DFT results

r2SCAN gives LaScPt2Sn2 in No. 164 a Fermi-level density of states of 0.31 per eV per atom.

r2SCAN predicts that LuB4 (lutetium tetraboride) in No. 127 has a Fermi-level density of states of 0.087 per eV per atom.

r2SCAN gives Cu6AgSn in No. 187 a Fermi-level density of states of 0.28 per eV per atom.

r2SCAN predicts that BaSrGa2Ge2 in No. 194 has a Fermi-level density of states of 0.47 per eV per atom.

r2SCAN+U gives AgCoMnCl6 in P-31c a Fermi-level density of states of 0.31 per eV per atom.

r2SCAN gives Ba5Rh3N3 in P-62m a Fermi-level density of states of 0.47 per eV per atom.

r2SCAN gives Li2BaCu2P2 in No. 166 a Fermi-level density of states of 0.15 per eV per atom.

r2SCAN gives ScZrAl in No. 107 a Fermi-level density of states of 0.69 per eV per atom.

r2SCAN predicts that Zr6BP2 in No. 189 has a Fermi-level density of states of 0.22 per eV per atom.

r2SCAN predicts that La3Pd8Zn in No. 160 has a Fermi-level density of states of 0.38 per eV per atom.

r2SCAN predicts that WPt12In3 in P4/mmm has a Fermi-level density of states of 0.50 per eV per atom.

r2SCAN predicts that Fe2PtCu in No. 65 has a Fermi-level density of states of 0.50 per eV per atom.

r2SCAN predicts that Ti2CoGe2 in No. 12 has a Fermi-level density of states of 0.67 per eV per atom.

r2SCAN gives Mg2Ag5Sn2 in Amm2 a Fermi-level density of states of 0.32 per eV per atom.

r2SCAN+rVV10 gives InTiTe2 in No. 160 a Fermi-level density of states of 0.16 per eV per atom.

r2SCAN predicts that YMg2Au4In in No. 166 has a Fermi-level density of states of 0.35 per eV per atom.

r2SCAN gives Ta4AlGe in No. 124 a Fermi-level density of states of 0.51 per eV per atom.

r2SCAN gives Sc4Ni2PtCu in R-3m a Fermi-level density of states of 0.55 per eV per atom.

r2SCAN predicts that YRhBC in No. 129 has a Fermi-level density of states of 0.36 per eV per atom.

r2SCAN+rVV10 gives Y2MnCo in R3m a Fermi-level density of states of 0.48 per eV per atom.

r2SCAN predicts that SrCu2P4 in Fddd has a Fermi-level density of states of 0.12 per eV per atom.

r2SCAN gives La2PtAu in No. 11 a Fermi-level density of states of 0.76 per eV per atom.

r2SCAN gives Pt5GaSn in P4/mmm a Fermi-level density of states of 0.45 per eV per atom.

r2SCAN predicts that Sr3CaCu in No. 11 has a Fermi-level density of states of 0.71 per eV per atom.